Computed values

formula & symmetry & theory & remark & calculated energy band gap [eV] \\
\hline
potassium scandium double tungstate & C2/c & DFT-HSE06 & - & 4.7 \\
NaNbO(SeO$_{3}$)$_{2}$ & Cmc2$_{1}$ & r2SCAN+rVV10 & - & 3.2 \\
Lu-Tc compound LuTc$_{2}$ & P6$_{3}$/mmc & DFT-r2SCAN & - & 0.0 \\
Ca6As2N & P21/c & DFT-HSE06 & - & 0.0 \\
NaTl2MoF6 & Fm-3m & DFT-HSE06 & - & 3.0 \\
silver bismuth chloride (AgBi$_{2}$Cl$_{8}$) & P$\bar{1}$ & DFT-HSE06 & - & 1.7 \\
potassium actinium rhenium oxide (K$_{2}$AcReO$_{6}$) & Fm$\bar{3}$m & DFT-HSE06 & - & 3.0 \\
thallium lanthanum dysprosium selenide (Tl$_{3}$La$_{2}$DySe$_{6}$) & C2/m & DFT-HSE06 & 4f levels left out & 1.9 \\